First-principles data

formula, symmetry, system, method, remark, result
adsorbed Mo monomer on clean WO3(001) (monoclinic phase), -, without surface reaction, HSE06+D3(BJ)//r2SCAN+rVV10, the same calculation in r2SCAN+rVV10 missed its lab check; an atom lies within the surface; rests on an intact structure that is metastable against reacting with the surface, "adatom adsorption energy vs. free atom, sign chosen so that positive means bound 3.83 eV"
the reaction Ir(EtCp)(chd)* + H* → Ir(chd)* + EtCpH* on Ir(211), -, "EtCpH: 1-ethylcyclopentadiene, chd: 1,3-cyclohexadiene", harmonic transition-state theory on optB88-vdW//rev-vdW-DF2, "the same calculation in rev-vdW-DF2 missed its lab check on barriers; an adsorbate's ring lies on the surface, and has nearly left its metal; close to its periodic image, so may depend on the cell's size; a lower path, on which other bonds change too, may exist; a much lower path may exist; only an estimate, as no saddle converged", "log10 k_fwd (s⁻¹ per site, unit coverages) at 200 °C -9.3; log10 k_fwd (s⁻¹ per site, unit coverages) at 300 °C -5.3; log10 k_fwd (s⁻¹ per site, unit coverages) at 400 °C -2.4"
bare GaN(10-10), -, "surface N atom (bonded to 3 Ga, and to Si of the adsorbate; 0.1 Å above the adsorbate-free surface's top heavy atom) beside reacted SiHMe3 (split into C2H7Si (on N) and CH3 (on Ga)), coverage 1.01 per nm²", r2SCAN+rVV10, other products may be lower, smallest bond length d(N–Ga) 1.98 Å; largest bonded N–Ga distance 2.04 Å; N–Si bond length to the adsorbate 1.74 Å
m-HfO2, -, "pair made of an Y dopant on a Hf site and Cu at an interstitial site, charge -1, spin 1/2, about C1 symmetry, nucleus: Cu with 3 O at 1.94 to 2.19 Å and 4 Hf at 2.57 to 2.75 Å, part of the defect and with the most spin", DD-PBE0 on HSE06 geometries, this charge is never the stable one, Voronoi atomic spin population ρ 0.264 electrons
Q³ α-cristobalite SiO2(101) surface (4.9 SiOH nm⁻²), -, "band of the antisymmetric Si-O stretch of O bonded to two Si (one mode per cell) at the reacting site after the step O-H* + SiMe3(NEt2) → O-SiMe2(NEt2)* + CH4, lateral cell size 1.6 nm²", PBEsol, "not checked against measurements; the product may have lower forms; rough, from few k-points", sum of the two in-plane components of the infrared intensity per cell 150 km/mol
alpha-Al2O3, R-3c, "pair made of a F dopant on an O site and a F dopant on an O site, charge +1, spin 1/2, about C2 symmetry, nucleus: O with 4 Al at 1.85 to 2.00 Å, 3.64 Å from the atom with the most spin", r2SCAN on HSE06 geometries, this charge is never the stable one; in a test radical the isotropic part was over 25% off the all-electron value, isotropic hyperfine parameter a for ¹⁷O -13.5 MHz; A_dip(¹⁷O) (A∥ = A_iso + 2A_dip) -1.43 MHz
zero-bias junction of FE HfO2(001) (Pca2_1) with Ti-terminated TiN(111) on both sides, -, "8 cation planes thick, rock-salt TiN strained to fit the film, abrupt single-domain model, polarization counted from cubic fluorite, with 1 O removed for each outermost cation at its top interface, polarized toward the top interface", TASK on r2SCAN+rVV10 geometries, not checked against measurements, electric field in the film perpendicular to the interfaces (positive in the polarisation direction) -5.8 MV/cm
"Ge vacancy near the interface in a HfO2/SiO2/Si0.5Ge0.5(001) stack, Si0.5Ge0.5 strained to Si", -, "IF 1, upper (001) Si0.5Ge0.5 face against SiO2, depth 1.7 Å in Si0.5Ge0.5, NN: 4 Si", HSE06, one site in one model; includes a wider rearrangement of the stack; this method missed its lab check, "optical (vertical) defect level for charge 0 → -1, referenced to the valence band edge of Si0.5Ge0.5 0.43 eV; relaxation energy after the vertical transition from charge 0 to -1 0.19 eV; optical (vertical) defect level for charge -1 → 0, referenced to the valence band edge of Si0.5Ge0.5 0.04 eV; relaxation energy after the vertical transition from charge -1 to 0 0.20 eV; ΔQ (0/-1) 2.6 amu^½ Å"
cubic Y2O3, Ia-3, "pair made of a F dopant on an O site and a missing Y atom, charge -1, spin 1/2, on the Y site with 6 O at a mean 2.28 Å, about C1 symmetry, nucleus: Y with 6 O at 2.11 to 2.40 Å, 2.4 Å from the atom with the most spin", r2SCAN on HSE06 geometries, this charge is never the stable one; the isotropic part lacks core polarization, ⁸⁹Y isotropic hyperfine coupling constant 5.33 MHz; A_dip(⁸⁹Y) (A∥ = A_iso + 2A_dip) -0.89 MHz
amorphous In-Zn oxide (In:Zn = 1:2), -, "O atom (neighbours Zn at 1.94 Å (which has 4 O), Zn at 1.97 Å (4 O), Zn at 2.07 Å (4 O), In at 2.14 Å (6 O)), defect-free, quenched sample 2, 1 eV broadening, energy scale calibrated to ZnO's measured peak", LAK with a full core hole on r2SCAN geometries, not checked against measurements; a learned potential made the glass, "O K-edge XAS peak cross-section (1st of 3 peaks) 1.24 Mb; cross section at the 2nd of 3 maxima in the O K-edge NEXAFS 0.86 Mb; σ_peak (O K-edge XAS, peak 3 of 3) 0.44 Mb"
free-standing (001) slab of polar orthorhombic (Pca21) Hf0.5Zr0.5O2 with 4 cation layers, -, "spontaneous polarization along c, Hf/Zr/Hf/Zr plane sequence, top and bottom surfaces each with 2 H2O added per 26 Å²", HSE06 on r2SCAN+rVV10 geometries, not checked against measurements; it may have no barrier to the lower form; sensitive to the arrangement of H; only metastable; the k-mesh can miss a band edge, "EA (bulk band edge, positive polar face) -0.30 eV; electron affinity (EA) based on the bulk conduction band edge, on the face with negative polarisation charge 0.36 eV"
amorphous indium gallium zinc oxide with an atomic ratio of In:Ga:Zn = 3:1:2, -, "In atom (bonded to 5 O; to 6 O without the defect; 2.29 Å from the defect) at an O vacancy holding one H (charge +1; as H on metal; the missing O was bonded to 3 In and 1 Ga; nearest metals Ga at 1.9 Å, In at 2.2 Å, In at 2.3 Å, In at 2.7 Å and Zn at 3.0 Å)", r²SCAN, "such values missed their lab check, which had only other elements; a learned potential made the glass", ¹¹⁵In nuclear quadrupole coupling constant (C_Q) 90 MHz; quadrupole asymmetry parameter η 0.06